DFT results

InN, at 3 GPa
functional: PBEsol on HSE06 bands+SOC
electron mobility at 300 K (mean over directions): 4131 cm²/(V s)
electron mobility at 300 K (in the basal plane): 4433 cm²/(V s)
electron mobility at 300 K (along c): 3528 cm²/(V s)
hole mobility at 300 K (mean over directions): 52.72 cm²/(V s)
hole mobility at 300 K (in the basal plane): 59.04 cm²/(V s)
hole mobility at 300 K (along c): 40.08 cm²/(V s)
experiment: InN (P63mc) at ambient pressure: electron mobility 3100 cm²/(V s) (300 K, Hall mobility, relatively pure samples), electron mobility 3300 cm²/(V s); InN (wurtzite, P63mc): electron mobility 3200 cm²/(V s) (298 K, low doping); InN (wurtzite, P63mc) at ambient pressure: hole mobility 30 cm²/(V s) (300 K)

AuCu3-type MgPd₃, on the lattice of TiPd3
functional: DFT (PBEsol)
mean distance to the nearest neighbour: 2.735 Å
mean distance from the Mg site to its 12 nearest neighbours: 2.735 Å

Li₃Ga₂ (R3̄m)
functional: DFT (PBEsol)
resistivity times mean free path, ρλ (along c): 17.90 10⁻¹⁶ Ω m²

KYS₂ (R3̄m)
functional: DFT (PBEsol)
calculated smallest direct gap: 2.874 eV

Cu₃Rh (Pm3̄m)
functional: PET-OMAD-S (machine-learned potential)
formation energy: 0.06 eV per atom

Cu₃AgI₄ (P4̄3m)
functional: PET-OMAD-S (machine-learned potential)
transverse speed of sound in a polycrystal: 1.367 km/s
elastic Debye temperature: 151.1 K

GeSiC₂ (P6̄m2), +1.5% shear strain between [11-20] and [0001]
functional: HSE06@PBE
calculated smallest direct gap: 2.311 eV

3C-SiC (F-43m), +1% uniaxial strain along [001]
functional: GFN1-xTB (tight binding)
remark: doubtful
hole mass (harmonic mean over directions): 0.724 m_e
experiment: unstrained SiC (3C, F-43m): hole mass 0.45 m_e

Hf₂Ge (I4/mcm), at 9 GPa
functional: PW91
density of states within about 0.2 eV of the Fermi level: 0.377 states/eV per atom

rock-salt TaC
functional: DFT-LDA
bulk modulus: 359 GPa
experiment: bulk modulus 330 GPa (298 K, isothermal)

LiI (Fm-3m)
functional: r2SCAN meta-GGA
remark: doubtful: the result may have an error that comes from the set-up or the analysis
electron effective mass: 0.45 electron masses

Zn₂STe (P3m1)
functional: DFT (PBEsol)
volume: 23.4 Å³ per atom

CaPbF₆ (Fm3̄m)
functional: PET-MAD-S 1.6 (machine-learned potential)
formation energy: -2.92 eV per atom

CaCuO₂ (P4/mmm)
functional: SevenNet-l3i5 (machine-learned potential)
volume: 12.0 Å³ per atom

ZnTe, -1% biaxial strain in the (001) plane
functional: DFT (PBEsol)
remark: doubtful
mean in-plane stress, positive in tension: -0.837 GPa

ScAuGe (P6₃mc), at 5 GPa
functional: DFT (PBEsol)
Drude plasma energy (mean over directions): 1.679 eV
Drude plasma energy (in the basal plane): 1.845 eV
Drude plasma energy (along c): 1.284 eV
resistivity times mean free path, ρλ (mean over directions): 62.26 10⁻¹⁶ Ω m²
resistivity times mean free path, ρλ (in the basal plane): 63.54 10⁻¹⁶ Ω m²